Calculated properties

| Crystal | Symmetry | Case | Theory | Change in volume [%] |
|---|---|---|---|---|
| breithauptite (NiSb) | P6₃/mmc | at 10 GPa | PBEsol | -6.406 |
| TaN | P6̄2m | at 3 GPa | PBEsol | -0.892 |
| T2-MgAl₂C₂ | P3̄m1 | at 4 GPa | PBEsol | -2.755 |
| NiAs-type SnCu | - | at 2 GPa | PBEsol | -2.016 |